Formula, Space group, Theory, Modulus of elasticity in shear [GPa], Elastic modulus (E) [GPa], expt.
NaCaDyZn3O6, P212121, r²SCAN, 61.4, 156, -
Bi8Sn2CuCo9Zr10, P-4, r²SCAN, 70, 178, -
HfScC2, R-3m, r²SCAN, 127, 314, -
Bi(PO3F)(IO3), P21/c, r2SCAN+rVV10, 29, 69, -
VTi4N5, I4/m, r²SCAN, 197, 481, -
CuBe4O4F, P3m1, r2SCAN+U, 66, 178, -
TaLuPbSrO6, P21, r²SCAN, 70, 176, -
cubic TcSrO3, -, r²SCAN, 96, 246, -
Rh2VLuSbAs, P-4m2, r²SCAN, 60, 159, -
NiScC2, P4/nmm, r²SCAN, 100, 257, -
Ag3Sn2Ge3P6, I-43m, r²SCAN, 37, 94, -
Nb2MoTc2, P4mm, r²SCAN, 122, 315, -
BiAgPdMgNaSb, R3m, r2SCAN+rVV10, 21, 58, -
ZnAg2SiTe4, I-42m, r²SCAN, 16, 44, -
Sc4GeS3, I4/mmm, r²SCAN, 66, 163, -
Ti2MgC, P63/mmc, GGA-PBEsol, 32, 88, -
A7 P, -, r2SCAN+D4, 70, 155, "P (plastic crystal phase): shear modulus 1.8 GPa; P (white, I-43m): Young's modulus 4.61 GPa"
Ca2Al2O5, Ima2, r²SCAN, 86, 217, -
Ni9Mg10O21, P-3c1, r2SCAN+U, 108, 268, -
Bi2Sr2O5, Pnma, r²SCAN, 28, 72, -
Th5As4Se, I4/m, GGA-PBEsol, 45, 119, -
MgCoAlO4, Imma, r2SCAN+U, 98, 254, -
ZnAlNOF6, C2/m, r²SCAN, 31, 78, -
GaGe2Bi, I-42d, r2SCAN+rVV10, 31, 79, -
ErSi, Pnma, r2SCAN+rVV10, 76, 183, -
Co2PaY2, C2/c, GGA-PBEsol, 36, 97, -
SF4, Fdd2, r2SCAN+rVV10, 3, 7, -
Al3Ge2Sb3, R3m, r²SCAN, 34, 86, -
ThYH4, I41/amd, GGA-PBEsol, 37, 98, -
Y2NBrF, P-3m1, r2SCAN+D4, 32, 80, -
WO2, P42/mnm, r2SCAN+U, 99, 264, -
CaNiCo2O6, C2/m, r²SCAN, 73, 185, -